First-principles data

- LaGaSe2 (space group R-3m): r2SCAN50 computed band gap 3.62 eV
- Ca2VN3 (space group C2/c, #15), on the lattice of Ca2NbN3: HSEsol computed band gap 1.36 eV
- VRh2Pt (space group Ama2): WC computed band gap 0.00 eV
- Be2SnZn2Te5 (space group Imm2, #44): HSE computed band gap 1.11 eV
- Ca2GaAl (space group R3m, #160), on the lattice of Ba2GaAl: HSE06+D3(BJ) computed band gap 0.00 eV
- KNa2P (space group Immm, #71): r²SCAN computed band gap 1.65 eV
- GdLiO2 (space group R-3m): HSE12s computed band gap 4.61 eV
- Ti3Cu4Si2 (space group P-62m): HSE computed band gap 0.00 eV
- Zr2Mo3Ir (space group R-3m): HSE computed band gap 0.00 eV
- HfMo3S6Te2 (space group P3m1, #156): rev-vdW-DF2 computed band gap 0.00 eV
- MgCdSTe (space group Pmm2, #25), -1.5% biaxial strain in the (001) plane: MVS computed band gap 2.05 eV
- LaTaO4 (space group P2/c, #13): DD-RSH-CAM+SOC computed band gap 6.85 eV
- Pb2NH (space group P-3m1, #164): HSE computed band gap 0.00 eV
- WRuAl2 (space group P4/mmm, #123): MS2 computed band gap 0.00 eV
- CaOF (space group C2/m, #12): r2SCAN+D3(BJ) computed band gap 4.27 eV
- NiAs-type BeS: HSE03 computed band gap 2.04 eV; vs experimental value: BeS (F-43m): band gap = 5.5 eV
- NaAlSnTeSe3 (space group P1, #1), at 6 GPa: HSE12 computed band gap 2.81 eV
- cubic AlP, -1.6% biaxial strain in the (111) plane: LDA computed band gap 1.28 eV; vs experimental value: unstrained AlP (F-43m): band gap = 2.43 eV
- CdSnGeZnO4 (space group Pm, #6): r²SCAN computed band gap 1.06 eV
- MgAl2Se4 (space group I422, #97): PBE0 computed band gap 1.91 eV
- tetragonal WO3 (space group P4/nmm, #129), +3% shear strain between [001] and [110]: r2SCAN0 computed band gap 2.79 eV; vs experimental value: unstrained WO3 (P21/c): band gap = 2.7 eV (indirect)
- K3NaS2 (space group P-4m2): HSEsol computed band gap 3.10 eV
- TiRuRhGe (space group F-43m), on the lattice of MnRuRhGe: GGA-PBEsol computed band gap 0.00 eV
- high-temperature tetragonal NbPO5, +1.6% biaxial strain in the (100) plane: DD-RSH-CAM computed band gap 6.79 eV
- zinc-blende CdSe (space group F-43m), +2% uniaxial strain along [110]: M08-HX computed band gap 3.69 eV; vs experimental value: unstrained CdSe (zincblende, F-43m): band gap = 1.7 eV (300 K)
- Mg4HfSiO8 (space group F-43m, #216): DD-r2SCANH computed band gap 7.96 eV
- RbHgBiF6 (space group P312, #149): HSE computed band gap 4.95 eV
- Fe2InPb (space group Imm2): HSE computed band gap 0.00 eV
- Be2SnSiAs4 (space group I-4, #82): evGW0@r2SCAN computed band gap 1.39 eV
- SrInGaSe4 (space group I222, #23): DD-RSH-CAM computed band gap 3.35 eV
- K3SbS2Se2 (space group Fmm2, #42): GGA-PBEsol computed band gap 1.75 eV
- Mg3ZnO4 (space group Pm-3m, #221), -3% uniaxial strain along [111]: HSE computed band gap 4.28 eV